clean NiAl(110) slab, etch step CH3Cl(g) → CH3 (on 1 Al) + Cl (on 1 Al and 2 Ni) (CH3Cl breaking its C-Cl bond), 0.92 nm² cell / r2SCAN+rVV10 / Cl-C separation at the saddle point (bond broken in the reaction) 2.32 Å / lower bound on ν‡, the imaginary frequency at the saddle point 346 cm-1